First-principles data

rVV10 predicts that a neutral Ga vacancy (site 3 of 3) in InGa3Al4Se8 (space group P3m1) (48-atom cell, from the pure elements) has a defect formation enthalpy ΔH<sub>f</sub> of 1.72 eV.
r²SCAN predicts that MgCd4BeS3Te3 (space group Cm) has a crystallographic density D<sub>x</sub> of 4.870 g cm⁻³, an avg. NN distance r<sub>NN</sub> of 2.487 angstrom, a unit-cell parameter a of 15.99 angstrom, a b-axis length of 4.279 angstrom, a lattice constant c of 9.933 angstrom and a lattice parameter β (conventional cell) of 105.0 °.
TM gives a bismuth orthotantalate(0 1 0) slab (space group Cm, #8) (d<sub>slab</sub> = 7.9 Å) an electron affinity of 3.31 eV.
r²SCAN gives a P dopant on a C site (site 4 of 5) in WVTi<sub>3</sub>C<sub>5</sub> (space group R3m, #160) (sublattice concentration 1/20) a unit-cell parameter a of 3.059 angstrom, a lattice constant c of 37.71 angstrom, a mean distance between the dopant and its 6 nearest neighbours of 2.371 angstrom and a per-atom volume change ΔV/V<sub>0</sub> of 2.680 %.
HSE predicts that the (10-10) surface of YSc3Ni4 (space group R-3m) (3.8 Å film) has a N(E) within ~0.2 eV of E<sub>F</sub> of 0.557 states/eV per atom.
HSE predicts that the (010) surface of Mn2GeO4 (space group Pbam) (4.6 Å film) (remark: not the ground state) has an avg. NN distance r<sub>NN</sub> of 1.917 angstrom, a distance between the top and bottom atomic planes of the slab of 3.148 angstrom and a separation of the closest pair of atoms of 1.853 angstrom.
GGA-PBEsol predicts that MgPt4Ni2Pd2 (space group Imm2) has a magnetic moment per atom of 0.15 Bohr magnetons per atom.
DD-PBE0 predicts that a Ba dopant on a La site in TaLaSr<sub>2</sub>O<sub>6</sub> (space group P2<sub>1</sub>/c, #14) (sublattice concentration 1/4) has a computed largest energy gap near the Fermi level of 4.755 eV, a computed energy of the lowest unoccupied state relative to the highest occupied state of 0.997 eV, a cell spin magnetic moment of 1 Bohr magnetons and a highest spin moment of any atom of 0.261 Bohr magnetons.
r²SCAN gives an AlRuZr<sub>4</sub>C<sub>2</sub>(11-20) slab (space group P-6m2, #187) (d<sub>slab</sub> = 6.5 Å) an electron work function of 3.05 eV.
GGA-PBEsol gives Ba2NiN2 (space group I4/mmm) a ΔE<sub>f</sub> of -0.50 eV per atom.
r²SCAN predicts that a neutral O-site vacancy (next to 1 Sc) in ScLa<sub>3</sub>O<sub>6</sub> (space group R-3, #148) (vs. pure elements, 40 atoms/cell) has a defect formation enthalpy ΔH<sub>f</sub> of 6.96 eV.
DFT-LDA predicts that Co<sub>2</sub>Ir (space group C2/m, #12) (remark: doubtful: it includes the strain energy of another functional's geometry) has a ΔE<sub>f</sub> of 0.08 eV per atom.